Simulation summary

## 4H-SiC in P63mc, F on C's site, on the 2b site with 4 Si neighbours at a mean 1.88 Å
r2SCAN with HSE06 band edges results
remark: a charge may not be stable
lowest stable net charge: -1 e